Calculated properties

- In3As2Sb (space group I-4m2), (100) surface, 4.4 Å film: r2SCAN electron affinity 3.70 eV
- monoclinic ordered Ge₀.₄Si₀.₆ (space group C2/m), (001)-oriented surface, H-terminated 10.6 Å slab: r2SCAN electron affinity 3.56 eV
- rhombohedral NaBiS₂ (space group R-3m), (11-20)-oriented surface, slab thickness = 8.0 Å: PBE+D3(BJ) electron affinity 2.90 eV
- NaLiNb2Br12 (space group Pc), sheet, 2 layers: HSE06@PBE (remark: doubtful) electron affinity 4.58 eV
- monoclinic PtSSe (space group P2₁/m), 2D sheet, 3L: PBE+D3(BJ) electron affinity 4.74 eV
- orthorhombic SnS (space group Pnma), (010)-oriented surface, slab thickness = 10.0 Å: PBE0@PBE electron affinity 3.78 eV [observed: SnS (Pnma): electron affinity 3.65 eV (single crystal, 300 K, XPS and IPES)]
- monoclinic Ba₃Cd₂As₄ (space group C2/m), (010)-oriented surface, slab thickness = 9.3 Å: RPBE electron affinity 2.46 eV
- rhombohedral Sb₂STe₂ (space group R3m), 2D sheet, 1 layer thick: PBE+D3(BJ) (remark: doubtful) electron affinity 3.92 eV
- monoclinic In₆TeSSe₄ (space group Cm), 2D sheet, 1 layer thick: PBEsol+D3(BJ) (remark: doubtful) electron affinity 4.19 eV
- rhombohedral ordered Sn₀.₂₅Si₀.₇₅ (space group R3m), (11-20)-oriented surface, H-terminated 4.1 Å slab: HSE06@PBE electron affinity 2.77 eV
- InSb-I, (110)-oriented surface, slab thickness = 9.4 Å: r2SCAN electron affinity 3.84 eV [observed: electron affinity 4.59 eV (single crystal, (110) face, photoelectric threshold minus gap)]
- zinc-blende SiGe (space group F-43m), (110) surface, 15.9 Å film, hydrogen-capped: LDA electron affinity 3.37 eV
- In2Ga2AlP5 (space group Cm), (010) surface, 4.0 Å film: PBEsol electron affinity 3.76 eV
- diamond cubic Si (space group Fd-3m), (111)-oriented surface, H-terminated 6.3 Å slab: r2SCAN electron affinity 3.43 eV
- monoclinic Ge₃SSeTe (space group Cm), (010)-oriented surface, slab thickness = 8.0 Å: PBE electron affinity 4.01 eV
- rhombohedral ordered AlP₀.₅As₀.₅ (space group R3m), (11-20)-oriented surface, slab thickness = 4.0 Å: LDA electron affinity 3.88 eV
- cubic AlP, (110)-oriented surface, slab thickness = 17.5 Å: PBEsol electron affinity 4.63 eV
- SrPbCl₄, (11-20)-cut slab, ≈8-Å-thick layer, film plane {110} in the underlying cubic frame, outermost Pb exchanged for Hg: LDA electron affinity 4.03 eV
- Mo₃SeS₅, 2D sheet: PBE (remark: doubtful) electron affinity 4.31 eV
- rhombohedral NbSiC₂ (space group R3m), (11-20)-oriented surface, slab thickness = 6.4 Å: LDA electron affinity 4.39 eV
- beta-Si₃N₄, (0001)-oriented surface, slab thickness = 5.8 Å: PBE electron affinity 3.82 eV [observed: Si3N4 (amorphous): electron affinity 2.1 eV]
- monoclinic Bi₃SbSe₃Te₃ (space group Pm), 2D sheet, 2L: PBE+D3(BJ) (remark: doubtful) electron affinity 4.95 eV
- orthorhombic perovskite NaSbO₃, (100)-oriented surface, slab thickness = 5.5 Å: r2SCAN electron affinity 4.54 eV
- ε-GaTe, 2D sheet, 3L: r²SCAN+rVV10 electron affinity 4.07 eV
- orthorhombic Ga₂AlN₃ (space group Immm), (010)-oriented surface, slab thickness = 4.2 Å: PBE0@PBE electron affinity 2.50 eV
- rhombohedral BiSbSeTe₂ (space group R3m), 2D sheet, 1 layer thick: PBE+D3(BJ) (remark: doubtful) electron affinity 4.40 eV
- Ga₃TeSe₂, 2D sheet: LDA electron affinity 4.15 eV
- α-quartz SiO₂, (0001)-oriented surface, slab thickness = 10.9 Å: HSE06@PBE electron affinity 4.07 eV [observed: SiO2 (phase not stated): electron affinity 0.9 eV]
- YNbN2S (space group P-6m2), (11-20) surface, 5.5 Å film: PBEsol electron affinity 4.33 eV
- monoclinic ordered Hf₀.₇₅Zr₀.₂₅S₁.₂₅Se₀.₇₅ (space group Pm), 2D sheet, 2L: r²SCAN+D3(BJ) electron affinity 5.22 eV
- Ge5Si (space group Imm2), (100) surface, 8.0 Å film, hydrogen-capped: LAK electron affinity 2.98 eV
- rhombohedral ScGaO₃ (space group R3c), (11-20)-oriented surface, slab thickness = 5.2 Å: PBE electron affinity 3.81 eV